{"formula": "Ge2As2STe4", "sg": "R3m, no. 160", "case": "(0001) plane strained biaxially by -1%", "xc": "DFT-HSE06", "theoretical E_g^dir [eV]": 0.656}
{"formula": "Cu2WS2Se2", "sg": "P2, no. 3", "case": "+1.5% [010] uniaxial strain", "xc": "rev-vdW-DF2", "mean atomic volume [Å³ per atom]": 23}
{"formula": "AlB3N3As", "sg": "P3m1, no. 156", "xc": "PBE+D3(BJ)", "crystallographic density D_x [g/cc]": 4.197, "⟨d_NN⟩ [Å]": 1.704, "lattice parameter along the a axis [Å]": 2.603, "c-axis length [Å]": 11.89, "average As-site bond length (first coordination sphere) [Å]": 2.185}
{"formula": "Pb3In2O6", "sg": "I4/mmm, no. 139", "xc": "DFT-r2SCAN", "heat of formation [eV atom⁻¹]": -1.3}